Formula  Case  Functional  Remark  Result
an extra Ga atom in amorphous Si4O5N2  charge +3, Fermi level at mid-gap, mean over cells' lowest sites  DD-PBE0 on r2SCAN geometries  not checked against measurements; a learned potential made the glass  solution energy with a gas-phase Ga atom as reference 1.99 eV
aqueous cleavage of the Si-Cl bond of Si(SiH3)3-Cl (a cluster model of silicon after a halogen's etch) by HO2⁻ (keeping its O-O bond)  3 extra explicit H2O, [etchant] = 1 M, associative pathway  ωB97M-V/SMD//B3LYP-D4  this method missed its lab check; no saddle was found, so a constrained structure stands in for it  electronic energy of the first saddle point (Si–O bond formation) measured from the separated reactants -30.4 kJ/mol
the reaction N2H4* → 2 NH2* on Ir(111)  -  harmonic transition-state theory on optB88-vdW//rev-vdW-DF2  the same calculation in rev-vdW-DF2 missed its lab check on barriers  log10 of the forward rate coefficient in s⁻¹ at 200 °C 11.5; log10 of the forward rate coefficient in s⁻¹ at 300 °C 11.8; log10 of the forward rate coefficient in s⁻¹ at 400 °C 12.0; log10 of the reverse rate coefficient in s⁻¹ per surface site at 300 °C, for unit coverages of the reacting species 1.5; log10 of the reactive uptake coefficient per gas-surface collision at T = 300 °C 0.0
gas-phase reaction InH2(OiPr) → InH2(OH) + propene  -  transition-state theory on ωB97M(2)//PBE0-D3(BJ)  not checked against measurements  decadic logarithm of k∞ in s⁻¹ at a temperature of 200 °C -14.6; decadic logarithm of k∞ in s⁻¹ at a temperature of 300 °C -9.7; decadic logarithm of k∞ in s⁻¹ at a temperature of 400 °C -6.2
a-InGaO (In:Ga = 1:1)  O atom (bonded to 2 In and 2 Ga at 1.95 to 2.65 Å), quenched sample no. 1, free of defects  LAK on r2SCAN geometries  such values missed their lab check; a learned potential made the glass  oxygen-17 quadrupolar coupling C_Q 3.16 MHz
B33 ZrNi  r²SCAN meta-GGA geometry, axes labelled b, c, a from longest to shortest  DFT-HSE06  the lattice has imaginary phonons at 295 K in one or more functionals  G/A (ballistic) across (111) 0.481 ×10¹⁵ S/m²
amorphous InGaZnO4 with 6.9 OH per nm²  Cl atom (bonded to In; accepting an H bond from O; one of 2 alike) of intact adsorbed InCl3, coverage 0.86 per nm²  PBEsol ΔSCF on r2SCAN+rVV10 geometries  its lab check passed, but had no case like this; one small patch, and a learned potential made the glass; the surface is metastable, as it has a lower form; partly dissociated, with a bond stretched by over 18%; a bond of the surface opens  chlorine 2p3/2 ionisation energy referred to the adsorbate-free surface's vacuum level after calibration against a single measured line 203.62 eV
amorphous oxide with a metal composition of In:Ga:Zn = 1:1:2  Zn atom (bonded to 4 O at 1.96 to 2.03 Å), quenched sample no. 5, free of defects  DFT-r2SCAN  such values missed their lab check; a learned potential made the glass  ⁶⁷Zn NQCC (C_Q) 18.2 MHz; η (EFG) 0.18